Calculated properties

At the r2SCAN + Landauer transport level, cobalt incorporated on aluminum sites at the Σ9 symmetric tilt GB (plane (221), rotation axis [1-10]) in CsCl-type RuAl (number of solute atoms per unit GB area = 3.75 nm⁻²) (remark: this method missed its lab check on pure metals' clean boundaries; what a magnetic solute adds depends strongly on the functional; may not be converged) shows a spin-resolved specific resistance (spin up) of 1.99 fΩ m² and a spin-resolved specific resistance (spin down) of 3.01 fΩ m².
At the LDA + Landauer transport level, Ni solute at the fcc Rh Σ7 (321)[-111] STGB (substituted for Rh, areal solute concentration 1.23 atoms/nm²) (remark: the same calculation in r2SCAN missed its lab check on pure metals' clean boundaries; what a magnetic solute adds depends strongly on the functional; the functionals differ on the solute's moment; may not be converged; its magnetic state is unsure) shows a spin-resolved specific resistance (spin up) of 0.986 fΩ m² and a spin-resolved specific resistance (spin down) of 0.986 fΩ m².